Simulation summary

Q: What does SOGGA give for Te in C2/c, No. 15?
A: The DOS within ~0.4 eV of E_F is 0.288 states/eV per atom.